formula & system & theory & remark & result \\
\hline
O vacancy with 2 neighboring O replaced by 2 N, near the a-La2O3/a-SiO2 interface & 1.8 Å into the a-La2O3 from interface 1 & HSE06 & one site in one model; involves a charge at which two N have bonded as N2 or its anion; the defect moves or rebonds away from this site; this method missed its lab check & isotropic N-14 hyperfine coupling of the atom with the most spin (charge state +3) 12.0 MHz \\
oxygen vacancy with added NH near the interface of orthorhombic Hf0.5Zr0.5O2(100) on amorphous Al2O3 & 0.0 Å into the a-Al2O3 from interface 1 & HSE06 & one site in one model; the passivant doesn't stay bonded at the defect; this method missed its lab check & isotropic N-14 hyperfine coupling of the atom with the most spin (charge state +1) 23.8 MHz \\
N dangling bond backed by two Si, with the N replaced by Se, near the interface of Si3N4 on polar Al0.25Ga0.75N & interface 2 between Al0.25Ga0.75N (N face, (000-1)) and amorphous Si3N4, 1.8 Å into the Si3N4 & HSE06 & one site in one model; this method missed its lab check & isotropic N-14 hyperfine coupling of the atom with the most spin (charge state +1) 45.3 MHz \\
nitrogen on the oxygen site with added hydrogen near the interface of a-Al2O3 on a-InGaZn4O7 & 0.3 Å into the a-Al2O3 from interface 1 & HSE06 & one site in one model; this method missed its lab check & isotropic N-14 hyperfine coupling of the atom with the most spin (charge state +1) 20.8 MHz \\
Al vacancy near the interface of pseudomorphic Al0.25Ga0.75N on GaN(0001) & Al0.25Ga0.75N side of interface 2, which is the N-polar (000-1) face of GaN, 1.0 Å in, 4 N nearest neighbours & HSE06 & one site in one model; this method missed its lab check & isotropic N-14 hyperfine coupling of the atom with the most spin (charge state 0) 12.7 MHz \\
N on O's site near the interface of amorphous Al2O3 on amorphous InGa3Zn2O8 & 1.8 Å into the amorphous Al2O3 from interface 1, at a site bonded to 2 Al + 1 Ga & HSE06 & one site in one model; this method missed its lab check & isotropic N-14 hyperfine coupling of the atom with the most spin (charge state 0) 27.1 MHz \\
a Ga dangling bond (backed by three N) with added NH2 near the interface of HfO2 on GaN(0001) & 0.7 Å into the GaN from interface 1, the Ga face, (0001), of GaN against HfO2 & HSE06 & one site in one model; its depth differs with its charge; this method missed its lab check & isotropic N-14 hyperfine coupling of the atom with the most spin (charge state +1) 39.9 MHz \\
an O vacancy with 2 N in place of 2 O beside it near the interface of amorphous Al2O3 on β-Ga2O3(-201) & 1.1 Å into the β-Ga2O3 from interface 1 & HSE06 & one site in one model; involves a charge at which two N have bonded as N2 or its anion; the defect moves or rebonds away from this site; this method missed its lab check & isotropic N-14 hyperfine coupling of the atom with the most spin (charge state +3) 31.4 MHz \\
an O vacancy with added NH near the interface of amorphous SiO2 on amorphous InGaZnO4 & 1.6 Å into the amorphous SiO2 from interface 1 & HSE06 & one site in one model; the passivant doesn't stay bonded at the defect; this method missed its lab check & isotropic N-14 hyperfine coupling of the atom with the most spin (charge state +1) 28.7 MHz \\
a Ga vacancy near the interface of Al2SiO5 on GaN(0001) & 6.1 Å into the GaN from interface 1, the Ga face, (0001), of GaN against Al2SiO5, at a site bonded to 4 N & HSE06 & one site in one model; this method missed its lab check & isotropic N-14 hyperfine coupling of the atom with the most spin (charge state 0) 12.8 MHz \\
V_O with added N near the a-HfO2/a-SiO2 interface & 1.2 Å into the a-HfO2 from interface 1 & HSE06 & one site in one model; this method missed its lab check & isotropic N-14 hyperfine coupling of the atom with the most spin (charge state +2) 28.1 MHz \\
nitrogen on the oxygen site with added fluorine near the interface of a-HfO2 on a-In2O3 & 2.3 Å into the a-In2O3 from interface 1 & HSE06 & one site in one model; this method missed its lab check & isotropic N-14 hyperfine coupling of the atom with the most spin (charge state +3) 53.8 MHz \\